Calculated properties

compound & symmetry & functional & high-frequency dielectric constant (HSE06) \\
\hline
Ag$_2$S$_3$ & Fdd2, orthorhombic & HSE06, on the structure from HSEsol & 5.55 \\